DFT results

1. YNi₂Al₂ (I4/mmm): r2SCAN stiffness matrix element C11 151 GPa, stiffness matrix element C12 100 GPa, stiffness matrix element C13 101 GPa, stiffness matrix element C33 158 GPa, stiffness matrix element C44 58.7 GPa, stiffness matrix element C66 42.8 GPa
2. Sr₂HfS₄ (Pbam): r2SCAN+rVV10 shifted to the HSE06 gap refractive index n_a at 589 nm 2.44, index of refraction for b-polarized light (589 nm) 2.47, refractive index n_c at 589 nm 2.59
3. Ca₅MnO₆ (C2/m): r2SCAN+U calculated E_g (direct) 3.52 eV
4. BaPd₂Ge (Cmcm): r2SCAN EFG V_zz (Ba) -12.6 ×10²¹ V/m², electric field gradient asymmetry η at the barium nucleus 0.71, absolute value of eQV_zz/h at the barium nucleus 71.6 MHz, Ba NQR frequency ν_NQR (highest line) 38.7 MHz, EFG V_zz (Pd) 10.8 ×10²¹ V/m², electric field gradient asymmetry η at the palladium nucleus 0.26
5. Ir₂VSi (P4/mmm): r2SCAN G 153 GPa, Young's modulus of elasticity 382 GPa, Poisson's ratio 0.25, density ρ 14.3 g/cm3, inverse volume compressibility 256 GPa, universal anisotropy index A^U 0.29
6. Y₃Mg₄ (I4/mmm): r2SCAN bulk modulus B_0 40 GPa
7. Na4Pu3AsS8 (R-3m): r2SCAN net magnetic moment μ 0.9 μB per atom
8. Tl₄MnI₇ (P2₁/m): r2SCAN+U+rVV10 average volume of thallium atoms by Bader partitioning 31.5 Å^3, average volume of manganese atoms by Bader partitioning 16.4 Å^3, average volume of iodine atoms by Bader partitioning 49.2 Å^3
9. Cs₃Y(BO₃)₂ (P3̄m1): r2SCAN effective mass of holes in the a–b plane 1.7 mₑ
10. Y4GaTe2Se (P2/m): r2SCAN+rVV10 Fermi-level DOS projected onto Y 4d orbitals (per eV per Y atom) 0.54, Fermi-level DOS projected onto Ga 4s orbitals (per eV per Ga atom) 0.003, Fermi-level DOS projected onto Ga 4p orbitals (per eV per Ga atom) 0.32, Fermi-level DOS projected onto Te 5s orbitals (per eV per Te atom) 0.003, Fermi-level DOS projected onto Te 5p orbitals (per eV per Te atom) 0.085, Fermi-level DOS projected onto Se 4p orbitals (per eV per Se atom) 0.043
11. MgNiP (P6̄2m): r2SCAN nearest-neighbour bond length d(Ni–P) 2.37 angstrom, nearest-neighbour bond length d(Mg–P) 2.58 angstrom
12. Sr₆BiO₈ (Fm3̄m): r2SCAN ΔE_f -2.6 eV per atom
13. Pb3Zn3V2TeO14 (P321): r2SCAN nearest-neighbour bond length d(V–O) 1.68 angstrom, nearest-neighbour bond length d(Te–O) 1.93 angstrom, nearest-neighbour bond length d(Zn–O) 1.93 angstrom, nearest-neighbour bond length d(Pb–O) 2.34 angstrom
14. Bi3Zn2Ta3O14 (R-3m): r2SCAN stiffness matrix element C11 298 GPa, stiffness matrix element C12 117 GPa, stiffness matrix element C13 118 GPa, stiffness matrix element C33 241 GPa, stiffness matrix element C44 76.0 GPa, stiffness matrix element C14 -6.2 GPa
15. AlTe (R3m): r2SCAN+rVV10 Pugh ratio (K/G) 1.57, longitudinal sound velocity 3.37 km/s, v_t 1.98 km/s, average speed of sound 2.19 km/s, Debye temperature 207 K, lower limit of lattice thermal conductivity 0.41 W/(m K)
16. SnNbO₄ (Cm): r2SCAN stiffness matrix element C44 35.2 GPa, stiffness matrix element C55 65.9 GPa, stiffness matrix element C66 57.7 GPa, stiffness matrix element C15 -8.1 GPa, stiffness matrix element C25 -10.7 GPa, stiffness matrix element C35 -10.3 GPa
17. Ir₄PdIn₅ (P4/mmm): r2SCAN DOS at the Fermi level (SOC included) 0.30 per eV per atom
18. AgBi₂Cl₈ (P1̄): r2SCAN+rVV10 effective electron mass m*_e (∥ [11̄0]) 3.0 mₑ
19. SrLa(BO₃)₂ (C2/c): r2SCAN logarithmic volume derivative of the magnetic moment 0.40, inverse volume compressibility 66.0 GPa
20. Sr2GaRhO5 (Cmc21): r2SCAN stiffness matrix element C11 261 GPa, stiffness matrix element C12 82.0 GPa, stiffness matrix element C13 53.3 GPa, stiffness matrix element C22 267 GPa, stiffness matrix element C23 86.8 GPa, stiffness matrix element C33 111 GPa
21. K2FeCr2O8·2H2O (P-1): HSE06 calculated E_g (direct) 1.87 eV
22. La3YAu2 (Pmc21): r2SCAN atomic volume 30 Å^3/atom
23. AuSbSe (Pca2₁): r2SCAN+rVV10 per-atom electron population of the occupied Au(5d) states 9.5, centroid of the occupied Au 5d PDOS (E_VBM = 0) -4.63 eV, per-atom electron population of the occupied Sb(5s) states 1.8, centroid of the occupied Sb 5s PDOS (E_VBM = 0) -8.98 eV, per-atom electron population of the occupied Sb(5p) states 3.1, centroid of the occupied Sb 5p PDOS (E_VBM = 0) -3.25 eV
24. AgHgVO₄ (C2): r2SCAN energy above the convex hull 28 meV atom⁻¹, energy of cohesion 4.19 eV per atom, density ρ 7.08 g/cm3, formation enthalpy with spin-orbit coupling -1.420 eV per atom
25. MgCo4P2 (P42/mnm): r2SCAN nearest-neighbour bond length d(Co–P) 2.21 angstrom, nearest-neighbour bond length d(Mg–P) 2.60 angstrom
26. SrNF (C2/m): r2SCAN net magnetic moment μ 0.0 μB per atom
27. C₉H₁₀AsNO₄ (P1̄): r2SCAN+rVV10 energy separation between the two highest valence bands 0.03 eV
28. Zr₄CO (P2/m): r2SCAN average Bader charge of Zr 0.92 e, average Bader charge of C -2.20 e, average Bader charge of O -1.50 e
29. Mg₂ZnMoN₄ (I4̄2m): r2SCAN pressure coefficient of the band gap dE_g/dP 12.2 meV/GPa, calculated ∂E_g/∂(ln V) -1.70 eV, calculated volume deformation potential of the minimum direct band gap -1.80 eV, inverse volume compressibility 140 GPa
30. C7H10F6O4 (C2/c): r2SCAN+rVV10 shifted to the HSE06 gap index of refraction for b-polarized light (589 nm) 1.47, refractive index n_a at 589 nm 1.48, index of refraction at 589 nm for light polarized perpendicular to the ab-plane 1.49
31. Ta₅Ga₂Sb (Fmmm): r2SCAN per-atom electron population of the occupied Ta(5d) states 4.1, centroid of the occupied Ta 5d PDOS (E_F = 0) -2.32 eV, per-atom electron population of the occupied Ga(4s) states 1.0, centroid of the occupied Ga 4s PDOS (E_F = 0) -7.53 eV, per-atom electron population of the occupied Ga(4p) states 2.5, centroid of the occupied Ga 4p PDOS (E_F = 0) -3.40 eV
32. ZrPtAuIn (F4̄3m): r2SCAN ε_2^inter(3 eV) 12, ε_2^inter(5 eV) 13